Crystal, Space group, Method, Result
SrCaSeTe, R3m, PBEsol, bulk modulus 43 GPa
Al3 As3 Ga1 Sb1, "R3m, rhombohedral", PET-OMAD-S (machine-learned potential), wavenumber of the lowest-lying optical phonon at the Brillouin zone centre (negative if imaginary) 43.48 cm⁻¹